Simulation summary

formula & space group & case & functional & remark & result \\
\hline
NiRb₃O₂ & - & (100) surface slab, thickness ~9 Å, Na replacing the outermost Rb atoms & DFT (PBEsol) & - & average nearest-neighbor distance 2.123 Å; vertical height h between the lowest and highest atoms 6.933 Å; nearest-neighbor distance between a substituted site and the rest of the film 2.149 Å \\
NbFrOBr₄ & C2 & - & optPBE-vdW & - & theoretical max. energy gap near E_F 1.833 eV; theoretical HOMO-LUMO gap 1.833 eV \\
TaZrHfTiSe₈ & P2/m & - & r2SCAN+D3(BJ)+SOC & - & V/N 23.6 Å3/atom \\
Pt₅V₄Ti(110) surface & P4/mmm & 3.8 Å thick & HSE06 hybrid DFT & - & DOS within ~0.2 eV of E_F 0.698 states/eV per atom \\
ordered Sn₀.₅Ge₀.₂₅Si₀.₂₅ & Pm & neutral V_Sn center (site 3 of 6), simulation box of 24 atoms & r2SCAN meta-GGA & doubtful & DOS within ~0.4 eV of E_F 0.196 states/eV per atom \\
Au₈Co & I4/mmm & - & r2SCAN+rVV10 & not the ground state; doubtful: the run may have ended in a false, metastable or unconverged electronic or spin state & DOS within ~0.2 eV of E_F 0.490 states/eV per atom; spin polarization around the Fermi energy -47.64 %; maximum atom-resolved spin moment 2.267 Bohr magnetons \\
Ga₂SbBi & P4̄m2 & neutral V_Bi center, simulation box of 32 atoms & HSE06 hybrid DFT & doubtful & net spin magnetisation per cell 0.250 Bohr magnetons; maximum atom-resolved spin moment 0.024 Bohr magnetons \\
Ba4AsSe2 & Cmcm & Al substituting for As, 25% Al & HSE06 hybrid DFT & - & DOS within ~0.4 eV of E_F 0.465 states/eV per atom \\
Rh₂Mg₂Sr & I4/mmm & neutral Hᵢ center, 25-atom cell, μ_i = μ_i(pure element) & r2SCAN+D3(BJ)-ATM & - & energy of formation -0.58 eV \\
L12 Pt₃Ti & - & In_Pt center, doped with 16.7% indium & r2SCAN+D3(BJ) & doubtful: the average over energy may be far from the value at the Fermi level itself, and can even change the other way & DOS within ~0.4 eV of E_F 0.924 states/eV per atom \\
In3GaAl2P3Sb2As & R3 & - & PET-OMat-S (machine-learned potential) & - & aggregate shear-wave velocity V_S 2.383 km/s; Debye characteristic temperature from elastic data 263.7 K \\
Zn₂Ni₃Mn(101̄0) surface & P3̄m1 & 7.0 Å thick & HSE06 hybrid DFT & doubtful: it includes the strain energy of another functional's geometry & E_surf 1.94 J/m² \\
scheelite hafnium germanate & - & Y_Hf center, 1 out of 4 & DFT (PBEsol) & - & net spin magnetisation per cell 1 Bohr magnetons; maximum atom-resolved spin moment 0.088 Bohr magnetons \\
palladium (Pd) & - & Re_Pd center, 1 out of 27 & r2SCAN meta-GGA & - & a-axis length 3.903 Å; mean dopant-site bond length (CN = 12) 2.711 Å; change in average atomic volume -0.239 % \\
Pb₆S₅Se & C2/m & - & r2SCAN meta-GGA & - & V/N 27.2 Å3/atom \\
CuAg₄(110) surface & P4/nmm & 8.1 Å thick & HSE06 hybrid DFT & - & theoretical energy gap 0.00 eV \\
Ni₅Co₅Fe₂ & C2/m & - & r2SCAN meta-GGA & - & a-axis length 10.18 Å; cell parameter along the b axis 3.584 Å; unit cell dimension c 7.882 Å \\
4H-niobium diselenide & - & Bi_Se center (site 4 of 4), 1 out of 24 & r2SCAN+D3(BJ) & - & substitutional energy 2.05 eV \\
GaCuMn(112̄0) surface & P6̄m2 & 8.1 Å thick & HSE06 hybrid DFT & - & theoretical energy gap 0.00 eV \\
ZnSrSbF & P4/nmm & neutral Znᵢ center, 32-atom cell, μ_i = μ_i(pure element) & r2SCAN meta-GGA & - & energy of formation 2.49 eV \\
MoFe4 & I4/mmm & (101) surface, 8.4 Å film & r2SCAN meta-GGA & doubtful & magnetic moment per atom 2.08 μ_B/atom \\
cobalt phosphosulfide (CoPS) & P2₁/c & (100) face, 10.7 Å thick & DFT-LDA & - & EA 4.83 eV \\
Ir₂TaTi(110) surface & P4/mmm & 10.2 Å thick & r2SCAN-L & doubtful: it includes the strain energy of another functional's geometry & E_surf 2.42 J/m² \\
Sr6Sb3O2 & - & (101) film, about 15 Å thick (on the ordered crystal's own axes), with C for the outermost O & HSE06 hybrid DFT & - & DOS within ~0.2 eV of E_F 0.617 states/eV per atom \\